neutral Pd atom interacting with a neutral Sb atom in vacuum, lowest electronic state found, spin-unrestricted by scalar-relativistic r2SCAN (remark: spin-contaminated, so the true ground state's may differ) => excess of α over β electrons at an interatomic distance of 0.5 Å 1, excess of α over β electrons at an interatomic distance of 0.7 Å 1